Computed values

F12 Ni1 Sb2(011) in P-1, #2, F termination above F and F, from the bulk band edges; HSE06 hybrid DFT; CBM depth below vacuum 5.69 eV
chalcopyrite AgAlSe2(102) in I-42d, #122, Se termination above Ag2Al2Se2, from the bulk band edges; r2SCAN meta-GGA; CBM depth below vacuum 4.24 eV